Simulation summary

When LiLaEuCd (space group F-43m) is calculated with r2SCAN, the E_f is -0.17 eV/atom.
When Mo3Ru4Pd (space group P-6m2) is calculated with r2SCAN, the E_f is 0.03 eV/atom.
When gallium(III) arsenate (space group Imma) (treated as non-magnetic) is calculated with r²SCAN+U, the E_f is -1.65 eV/atom. In experiments on GaAsO4 (P3121), the formation enthalpy is -240.6 kcal/mol, or -1.739 eV/atom (298 K).
We ran r2SCAN on arsenic (space group P-3m1) and found that its E_f is -0.01 eV/atom. Experimentally, As (γ yellow) has a formation enthalpy of 3.53 kcal/mol (298 K).